First-principles data

## In17TaSb6S36 in Pm
HSEsol results
remark: the magnetic order is undecided
largest atom-resolved magnetic moment: 0.79 Bohr magnetons
magnetization: 0.02 T

## Ni7Co2O9 in Fm-3m
DFT-r2SCAN results
largest atom-resolved magnetic moment: 2.49 Bohr magnetons
magnetization: 0.00 T
ferromagnetic stabilization energy relative to the lowest competing magnetic order: -158 meV per magnetic atom

## FeNiP in Pnma
DFT-r2SCAN results
largest atom-resolved magnetic moment: 2.41 Bohr magnetons
magnetization: 0.00 T
magnitude of the spin polarization at the Fermi level: 0.00 %
ferromagnetic stabilization energy relative to the lowest competing magnetic order: -130 meV per magnetic atom

## Co4ZnB4 in Immm
DFT-r2SCAN results
largest atom-resolved magnetic moment: 0.96 Bohr magnetons
magnetization: 0.00 T
magnitude of the spin polarization at the Fermi level: 0.00 %
ferromagnetic stabilization energy relative to the lowest competing magnetic order: -48 meV per magnetic atom

## GdFeIn12Se21 in P1
r2SCAN+rVV10 results
largest atom-resolved magnetic moment: 6.97 Bohr magnetons
magnetization: 0.00 T
ferromagnetic stabilization energy relative to the lowest competing magnetic order: -8 meV per magnetic atom

## hexagonal iron monostannide
DFT-r2SCAN results
largest atom-resolved magnetic moment: 2.60 Bohr magnetons
magnetization: 0.76 T
magnitude of the spin polarization at the Fermi level: 7 %
ferromagnetic stabilization energy relative to the lowest competing magnetic order: 12.3 meV per magnetic atom
experimental value: ordered moment 1.55 μB (for Fe, 4.2 K)

## NaSc6N2 in P-3m1
DFT-r2SCAN results
remark: the magnetic order is undecided
largest atom-resolved magnetic moment: 0.42 Bohr magnetons
magnetization: 0.00 T
magnitude of the spin polarization at the Fermi level: 0.00 %
ferromagnetic stabilization energy relative to the lowest competing magnetic order: -1 meV per magnetic atom

## β-chromic phosphate in Cmcm
DFT-r2SCAN results
largest atom-resolved magnetic moment: 2.39 Bohr magnetons
magnetization: 0.00 T
ferromagnetic stabilization energy relative to the lowest competing magnetic order: -12 meV per magnetic atom
experimental value: ordered moment 2.5 μB (β, CrVO4 type, for Cr, neutron diffraction)

## half-Heusler TiRhSn
DFT-r2SCAN results
largest atom-resolved magnetic moment: 0.66 Bohr magnetons
magnetization: 0.20 T
magnitude of the spin polarization at the Fermi level: 84 %
ferromagnetic stabilization energy relative to the lowest competing magnetic order: 32 meV per magnetic atom

## alpha-nickel monosulfide in P6_3/mmc
DFT-r2SCAN results
largest atom-resolved magnetic moment: 1.21 Bohr magnetons
magnetization: 0.00 T
ferromagnetic stabilization energy relative to the lowest competing magnetic order: -271 meV per magnetic atom
experimental value: ordered moment 1.66 μB (NiAs type, for Ni, 4.2 K, neutron diffraction)

## Ag6BiO8(CO3) in Cc
r2SCAN+rVV10 results
largest atom-resolved magnetic moment: 0.09 Bohr magnetons
magnetization: 0.02 T
magnitude of the spin polarization at the Fermi level: 11 %
ferromagnetic stabilization energy relative to the lowest competing magnetic order: 5 meV per magnetic atom

## FeAu2Al2 in I4/mmm
DFT-r2SCAN results
largest atom-resolved magnetic moment: 1.36 Bohr magnetons
magnetization: 0.00 T
magnitude of the spin polarization at the Fermi level: 0.00 %
ferromagnetic stabilization energy relative to the lowest competing magnetic order: -80 meV per magnetic atom